Calculated properties

solution equilibrium C₂H₄O₃ ⇄ C₂H₃O₃⁻ + H⁺ (solvent: water), ligand, in any protonation state: glycolate
functional: PBE0-D3(BJ)/SMD//B3LYP-D4 with no outer waters and a literature proton hydration energy
remark: the same calculation in ωB97M-V/SMD missed its lab check; the method's mean absolute error on like measurements is 3.8 log units
pKa at 25 °C: 5.8

solution-phase equilibrium [AlF₂(H₂O)₄]⁺ ⇄ [AlF₂(OH)(H₂O)₃] + H⁺ (solvent: water)
functional: r2SCAN-D4/SMD//B3LYP-D4 with no outer waters and a literature proton hydration energy
remark: the same calculation in ωB97M-V/SMD missed its lab check; the method's mean absolute error on like measurements is 4.0 log units
pKa at 25 °C: 5.8

reaction of [Ge(OH)₄] with H₂O in water to give [Ge(OH)₅]⁻ and H⁺
functional: r2SCAN-D4/SMD//B3LYP-D4 with no outer waters and a literature proton hydration energy
remark: the same calculation in ωB97M-V/SMD missed its lab check; the method's mean absolute error on like measurements is 4.0 log units
pKa at 25 °C: 10.8

the aqueous equilibrium [VO(O2)(H2O)4]⁺ ⇌ [VO(O2)(OH)(H2O)3] + H⁺, ligand, in any protonation state: peroxide
functional: PBE0-D3(BJ)/SMD//B3LYP-D4 with no outer waters and a literature proton hydration energy
remark: the same calculation in ωB97M-V/SMD missed its lab check; the method's mean absolute error on like measurements is 4.1 log units
pKa at 25 °C: 2.6